DFT results

Sc₂Cu₂In (space group P4/mbm, tetragonal) was studied in optB86b-vdW (remark: doubtful: it includes the strain energy of another functional's geometry), where its formation energy equals -0.40 eV/atom.

Within hybrid DFT (HSE06), a neutral N vacancy in Zr4BN2 (space group P21/m) (28-atom cell, from the pure elements) (remark: doubtful: it includes the strain energy of another functional's geometry) is found to have a formation energy of 4.13 eV.